First-principles data

When a (211)-oriented surface of cubic SiF₄ in #217 is calculated with r2SCAN, the surface energy γ is 0.06 J/m2.